rMS-RPBEl run on Al2MnWO8 in Cmmm, neutral Mn-on-Al antisite, 48-atom cell, from the pure elements (remark: doubtful: it includes the strain energy of another functional's geometry) finished: E_form = 3.06 eV
N12 run on In₃CuRh₂La₃ in P31m, neutral Cu antisite on the In site, 27-atom supercell, referenced to the pure elements (remark: doubtful: it includes the strain energy of another functional's geometry) finished: E_form = 1.18 eV
BEEF-vdW run on LaAu6 in C2/c, neutral La vacancy, 28-atom cell, Au-rich (remark: doubtful: it includes the strain energy of another functional's geometry) finished: E_form = 0.65 eV
MACE-MPA-0+D3(BJ) (machine-learned potential) run on Zn₆STe₅ in Pm, neutral Zn self-interstitial, 24-atom supercell, referenced to the pure elements finished: E_form = 1.55 eV